DFT results

Ti8Ir2Ga [C2/m], (110) surface, 8.2 Å film / LDA (remark: doubtful: it includes the strain energy of another functional's geometry) / surface energy 2.45 J m⁻²
Zn2HgMg2Se5(100) surface [I-4m2, no. 119], 4.1 Å slab / PBEsol+D3 (remark: doubtful: it includes the strain energy of another functional's geometry) / surface energy 0.56 J m⁻²
ZnInSn [F-43m], (110) surface, 13.9 Å film / PBEsol / surface energy 0.52 J m⁻²
CdZr(101) surface [P4/nmm, no. 129], 8.7 Å slab / LDA (remark: doubtful: it includes the strain energy of another functional's geometry) / surface energy 1.60 J m⁻²
Ge2SnTe4(110) surface [C2/m, no. 12], 11.6 Å slab / r²SCAN+SOC (remark: doubtful: it includes the strain energy of another functional's geometry) / surface energy 0.17 J m⁻²
GaZn2Ca3(10-10) surface [P-3m1, no. 164], 13.3 Å slab / WC (remark: doubtful: it includes the strain energy of another functional's geometry) / surface energy 1.08 J m⁻²
Nb4Ta3(110) surface [I4/mmm, no. 139], 4.6 Å slab / SevenNet-l3i5 (machine-learned potential) / surface energy 1.80 J m⁻²
Pt3Ca4(0001) surface [R-3m, no. 166], 7.9 Å slab / WC (remark: doubtful: it includes the strain energy of another functional's geometry) / surface energy 0.57 J m⁻²
MnFe2Ni3 [P4/nmm], (100) surface, 3.5 Å film / r2SCAN / surface energy 2.14 J m⁻²
barium molybdate (BaMoO4) [P21/m, no. 11], (001) surface, 22.4 Å slab / HSE06 / surface energy 0.25 J m⁻²
In4Rh3(0001) surface [R-3m, no. 166], 14.5 Å slab / HSE12s (remark: doubtful: it includes the strain energy of another functional's geometry) / surface energy 1.09 J m⁻²
Cu3Ag4(100) surface [I4mm, no. 107], 7.1 Å slab / PBEsol / surface energy 1.37 J m⁻²